We ran DSH on SnPb2SiO8 in Immm, #71 and found that its calculated energy gap is 2.3 eV.